At the HSE06+D3 level, NbCl3Br (C2/m) shows an average nearest-neighbor distance around Nb (CN = 6) of 2.458 angstrom. According to DFT-PBEsol, monoclinic HfNbCrN3 (C2/m, No. 12) (remark: not the ground state) has an average nearest-neighbor distance around Nb (CN = 6) of 2.196 angstrom. According to DFT-PBEsol, orthorhombic Sc2TaNbO8 (Immm, No. 71) has an average nearest-neighbor distance around Nb (CN = 6) of 1.994 angstrom. At the DFT-r2SCAN level, monoclinic Sr2NbSbO7 (Cm, No. 8) shows an average nearest-neighbor distance around Nb (CN = 6) of 2.001 angstrom and an average nearest-neighbor distance around Sb (CN = 6) of 1.993 angstrom. According to DFT-PBEsol, monoclinic TiNbSe4 (C2/m, No. 12) has an average nearest-neighbor distance around Nb (CN = 6) of 2.558 angstrom. According to DFT-r2SCAN, monoclinic La5Nb2O12 (C2/m, No. 12) has an average nearest-neighbor distance around Nb (CN = 6) of 2.038 angstrom. According to rev-vdW-DF2, monoclinic Nb2SnReSe8 (Cm, No. 8) has an average nearest-neighbor distance around Nb (CN = 6) of 2.601 angstrom and an average nearest-neighbor distance around Sn (CN = 6) of 2.812 angstrom. According to DFT-r2SCAN, orthorhombic ZrNbTiGe2 (Cmmm, No. 65) has an average nearest-neighbor distance around Nb (CN = 6) of 2.714 angstrom. At the DFT-r2SCAN level, monoclinic Y5TaNbO12 (C2, No. 5) shows an average nearest-neighbor distance around Nb (CN = 6) of 2.026 angstrom and an average nearest-neighbor distance around Ta (CN = 6) of 2.010 angstrom. At the DFT-r2SCAN level, monoclinic Hf6ZrNbN8 (C2, No. 5) shows an average nearest-neighbor distance around Nb (CN = 6) of 2.318 angstrom and an average nearest-neighbor distance around Zr (CN = 6) of 2.300 angstrom. According to DFT-r2SCAN, LuNbO4 (P2/c) has an average nearest-neighbor distance around Nb (CN = 6) of 2.035 angstrom.